DFT results

r²SCAN+rVV10 predicts that a 0°-aligned MoS<sub>2</sub> bilayer undergoing interlayer slip from AbA-BcB to AbA-CaC stacking (+1% equibiaxial strain, bottom-up stacking notation, uppercase anions) (remark: not checked against measurements) has a fixed lattice constant (a = (1 + ε)a<sub>monolayer</sub> at the applied strain ε) of 3.203 Å, a change in the electrostatic potential rise from the vacuum below to the vacuum above of 114.7 mV, a 2D ferroelectric polarization (half the magnitude of the out-of-plane dipole change per area on switching) of 0.508 pC/m, an interlayer binding energy per unit area of 21.24 meV Å⁻², a potential energy barrier for sliding one layer over the other of 15.10 meV per unit cell and an area-normalized sliding barrier of 1.699 meV Å⁻².
r²SCAN+rVV10 predicts that a 4-layer stack of BN in Ab Bc Ca Bc stacking (anion positions in capital letters, lowest atomic plane first) has a lattice constant (fixed at the monolayer value) of 2.498 Å, an electrostatic potential difference (vacuum above minus vacuum below) of 123.2 mV and an out-of-plane dipole moment per unit area P_2D (positive upward) of 1.091 pC/m.
r²SCAN+rVV10 predicts that an antiparallel PtSe<sub>2</sub> homobilayer switching from AbC AcB to AbC BaC stacking by interlayer sliding (out-of-plane pressure of 2 GPa, stacking labeled bottom to top, anions in uppercase) (remark: not checked against measurements) has a lattice constant (fixed at the monolayer value) of 3.687 Å, a change in the electrostatic potential rise from the vacuum below to the vacuum above of -224.4 mV, a 2D ferroelectric polarization (half the magnitude of the out-of-plane dipole change per area on switching) of 0.993 pC/m, a potential energy barrier for sliding one layer over the other of 44.47 meV per unit cell, an area-normalized sliding barrier of 3.777 meV Å⁻² and an interlayer shear strength of 890 MPa.
LDA gives the AbA CaC AcA CbC stacking polytype of 4-layer MoSe<sub>2</sub> (anion positions in capital letters, lowest atomic plane first) (remark: not checked against measurements) a lattice constant (fixed at the monolayer value) of 3.244 Å, an electrostatic potential difference (vacuum above minus vacuum below) of 0.0 mV and an out-of-plane dipole moment per unit area P_2D (positive upward) of 0.000 pC/m.
rev-vdW-DF2 gives 1L-WS<sub>2</sub> on 2L-MoS<sub>2</sub> (AbA CaC AcA from the bottom) (bottom-up stacking notation, uppercase anions, strained into a commensurate 1×1 cell) (remark: not checked against measurements) a lattice constant of 3.166 Å, an interlayer adhesion energy per interface of 22.71 meV Å⁻², an electrostatic potential difference (vacuum above minus vacuum below) of 98.5 mV and an out-of-plane dipole moment per unit area P_2D (positive upward) of 0.872 pC/m.
r²SCAN+rVV10 gives an antiparallel ZrSe<sub>2</sub> homobilayer switching from AbC AcB to AbC BaC stacking by interlayer sliding (out-of-plane pressure of 4 GPa, stacking labeled bottom to top, anions in uppercase) (remark: not checked against measurements) a lattice constant (fixed at the monolayer value) of 3.791 Å, a change in the electrostatic potential rise from the vacuum below to the vacuum above of -158.6 mV, a 2D ferroelectric polarization (half the magnitude of the out-of-plane dipole change per area on switching) of 0.702 pC/m, a potential energy barrier for sliding one layer over the other of 37.03 meV per unit cell, an area-normalized sliding barrier of 2.975 meV Å⁻² and an interlayer shear strength of 679 MPa.
rev-vdW-DF2 predicts that few-layer WS<sub>2</sub> (5 layers, stacked AbA CaC AbA CaC AbA) (anion positions in capital letters, lowest atomic plane first) (remark: not checked against measurements) has a lattice constant (fixed at the monolayer value) of 3.170 Å, an interlayer adhesion energy per interface of 22.54 meV Å⁻², an electrostatic potential difference (vacuum above minus vacuum below) of 0.0 mV and an out-of-plane dipole moment per unit area P_2D (positive upward) of 0.000 pC/m.
LDA gives a 4-layer stack of GaSe in AbbA BccB AbbA BccB stacking (anion positions in capital letters, lowest atomic plane first) (remark: not checked against measurements) a lattice constant (fixed at the monolayer value) of 3.706 Å, an electrostatic potential difference (vacuum above minus vacuum below) of -30.6 mV and an out-of-plane dipole moment per unit area P_2D (positive upward) of -0.271 pC/m.
optB86b-vdW predicts that multilayer WSe<sub>2</sub> with 8 layers in the AbA-BcB-CaC-AbA-BcB-CaC-AbA-BcB configuration (anion positions in capital letters, lowest atomic plane first) (remark: not checked against measurements) has a lattice constant (fixed at the monolayer value) of 3.297 Å, an interlayer adhesion energy per interface of 24.88 meV Å⁻², an electrostatic potential difference (vacuum above minus vacuum below) of -355.2 mV and an out-of-plane dipole moment per unit area P_2D (positive upward) of -3.145 pC/m.
rev-vdW-DF2 gives a bilayer of GaSe-type Ga2SSe (Se-Ga-Ga-S from the bottom) on H-MoTe2 sliding from AbA BccB to AbA CaaC stacking (sites lettered from the bottom, anions in capitals, strained to a common lattice) (remark: not checked against measurements) a lattice constant of 3.603 Å, a change in the electrostatic potential rise from the vacuum below to the vacuum above of 72.3 mV and a 2D ferroelectric polarization (half the magnitude of the out-of-plane dipole change per area on switching) of 0.320 pC/m.
rev-vdW-DF2 predicts that a bilayer of α-In2Se3 (fourfold side down) on α-In2Se3 (fourfold side up) sliding from AcBbA BcCaB to AcBbA CaAbC stacking (at -2% biaxial strain, sites lettered from the bottom, anions in capitals) (remark: not checked against measurements; a layer's own planes slip at some shifts, so it may keep its form only by symmetry) has a fixed lattice constant (a = (1 + ε)a<sub>monolayer</sub> at the applied strain ε) of 3.976 Å, a change in the electrostatic potential rise from the vacuum below to the vacuum above of 30.5 mV and a 2D ferroelectric polarization (half the magnitude of the out-of-plane dipole change per area on switching) of 0.135 pC/m.
rev-vdW-DF2 gives a MoSe<sub>2</sub>/WSe<sub>2</sub>/MoSe<sub>2</sub> van der Waals heterostructure with the bottom-to-top stacking sequence AbA/BcB/CaC (bottom-up stacking notation, uppercase anions, strained into a commensurate 1×1 cell) (remark: not checked against measurements) a lattice constant of 3.296 Å, an interlayer adhesion energy per interface of 22.44 meV Å⁻², an electrostatic potential difference (vacuum above minus vacuum below) of -107.4 mV and an out-of-plane dipole moment per unit area P_2D (positive upward) of -0.951 pC/m.
rev-vdW-DF2 gives an antiparallel bilayer of GaS sliding from AbbA BaaB to AbbA CbbC stacking (anion positions in capital letters, lowest atomic plane first) (remark: not checked against measurements) a lattice constant (fixed at the monolayer value) of 3.600 Å.
rev-vdW-DF2 predicts that a 5-layer stack of InSe in AbbA CaaC AbbA CaaC AbbA stacking (anion positions in capital letters, lowest atomic plane first) (remark: not checked against measurements) has a lattice constant (fixed at the monolayer value) of 4.035 Å, an interlayer adhesion energy per interface of 15.86 meV Å⁻², an electrostatic potential difference (vacuum above minus vacuum below) of 0.0 mV and an out-of-plane dipole moment per unit area P_2D (positive upward) of 0.000 pC/m.
rev-vdW-DF2 gives a 3-layer stack of H-MoTe2 in AbA BcB CaC stacking (sites lettered from the bottom, anions in capitals) (remark: not checked against measurements) a lattice constant (fixed at the monolayer value) of 3.523 Å, an interlayer adhesion energy per interface of 22.73 meV Å⁻², an electrostatic potential difference (vacuum above minus vacuum below) of -117.1 mV and an out-of-plane dipole moment per unit area P_2D (positive upward) of -1.037 pC/m.
LDA gives a bilayer of WSSe (Se-W-S from the bottom) on MoSSe (Se-Mo-S from the bottom) sliding from AbA BaB to AbA CbC stacking (bottom-up stacking notation, uppercase anions, strained into a commensurate 1×1 cell) (remark: not checked against measurements) a lattice constant of 3.186 Å, a change in the electrostatic potential rise from the vacuum below to the vacuum above of 15.2 mV, a 2D ferroelectric polarization (half the magnitude of the out-of-plane dipole change per area on switching) of 0.068 pC/m, a barrier to in-plane interlayer translation out of AbA BaB stacking of 34.90 meV per unit cell, a sliding barrier per area (initial stacking AbA BaB) of 3.969 meV Å⁻² and an energy barrier for sliding out of the AbA CbC configuration of 3.01 meV per unit cell.